{"compound": "α-PtO2", "space_group": "P-3m1", "system": "+3.6% biaxial strain in the (0001) plane, other dimensions held", "method": "DFT (LDA)", "strain energy [meV per atom]": 45.43, "average in-plane stress (tensile positive) [GPa]": 17.49}
{"compound": "MgSO4", "space_group": "Cmcm", "system": "-1.5% uniaxial strain along [010]", "method": "DFT (PBEsol)", "remark": "doubtful", "harmonic average of the effective mass of holes over crystal directions [mₑ]": 2.060}